Computed values

| Crystal | Symmetry | System | Functional | Theoretical electronic band gap [eV] |
|---|---|---|---|---|
| PbSn5Se6 | C2/m | +2.4% [001]/[010] shear strain | r2SCAN+rVV10 | 0.00 |
| 1T-ZrTe2 | - | uniaxial ε_[11-20] = +3%, ε⊥ = 0 | HSE06+D3(BJ) | 0.00 |